{"compound": "tetragonal ZrO2", "system": "Ar_i defect, μ_i = μ_i(pure element) for every species", "method": "r2SCAN with HSE06 band edges", "remark": "a lower state may be missing; not checked against measurements", "formation energy with the Fermi level at midgap [eV]": 7.45, "lowest-formation-energy charge state at midgap [e]": 0.00}
{"compound": "wurtzite CdS", "space_group": "P63mc", "system": "interstitial Co, with the pure elements as reservoirs", "method": "rev-vdW-DF2 with HSE06 band edges", "remark": "a lower state may be missing; not checked against measurements", "formation energy with the Fermi level at midgap [eV]": 1.85, "lowest-formation-energy charge state at midgap [e]": 1}